PBEsol predicts that a single Mn adatom at an A step (with a square microfacet) of Cu(111) has an E(step foot) − E(terrace) of -0.714 eV.